LAK predicts that a neutral Li vacancy in LiNbF6 [R-3] (32-atom cell) has a total spin moment ms of the cell of 1 Bohr magnetons and a highest spin moment of any atom of 0.092 Bohr magnetons. In experiments on Mn2TiO4 (α, P4122), the ordered moment is 4.9 μB (for Mn, Mn I site, neutron diffraction). LDA gives manganese orthotitanate spinel [Fd-3m] (remark: not the ground state) a highest spin moment of any atom of 4.622 Bohr magnetons. Experiment gives TlI (Cmcm) an ionisation energy of 5.6 eV (photoelectric emission). HSE06 gives the (001) surface of TlI [Fm-3m] (7.1 Å film) an ionization potential of 5.90 eV. r2SCAN predicts that ordered W₀.₈₇₅Mo₀.₁₂₅ [P-4m2] has a DOS within ~0.4 eV of EF of 0.400 states/eV per atom. EAM (force field) predicts that AlCu₁₂NiTi₂ [Fmm2] has a vt (polycrystal) of 1.821 km s⁻¹ and an elastic-constant Debye temperature TD of 259.3 K. GLLB-SC predicts that a (110) film of NaI (about 11 Å thick, with Ag for the outermost Na) has a calculated minimum direct energy gap of 3.461 eV. HSE03 gives ordered W₀.₇₅Mo₀.₂₅O₃ [P4mm] a calculated max. energy gap near EF of 0.897 eV and a calculated ε(lowest unoccupied) − ε(highest occupied) of 0.897 eV. PET-MAD-S 1.6 (machine-learned potential) predicts that a Sn dopant on a Ga site (Sn_Ga) in GaInPt [F-43m] (1/8 substitution) has a ΔE_sub of 0.10 eV.